First-principles data

[DFT-HSE06] an interstitial N2 molecule in amorphous In-Zn oxide (In:Zn = 1:5), Fermi level at the conduction band minimum, against N2 gas (remark: a learned potential made the glass; not checked against measurements; without dispersion): standard deviation over sites beside voids of the formation energy (charge 0) = 0.44 eV
[DFT-r2SCAN] intact N2 molecule in the interstitial space of amorphous In–Ga–Zn oxide (In/Ga/Zn = 4/2/3), relative to N2 in the gas phase, for EF at the conduction band minimum (remark: a learned potential made the glass; not checked against measurements; without dispersion): standard deviation over sites beside voids of the formation energy (charge 0) = 0.38 eV
[DFT-HSE06] interstitial molecular N2 in amorphous indium zinc oxide (In:Zn = 1:3), relative to N2 in the gas phase, for EF at the conduction band minimum (remark: a learned potential made the glass; not checked against measurements; without dispersion): standard deviation over sites beside voids of the formation energy (charge 0) = 0.47 eV
[DD-PBE0] an interstitial N2 molecule in amorphous In-Zn oxide (In:Zn = 1:1), Fermi level at the conduction band minimum, against N2 gas (remark: a learned potential made the glass; not checked against measurements; without dispersion): standard deviation over sites beside voids of the formation energy (charge 0) = 0.56 eV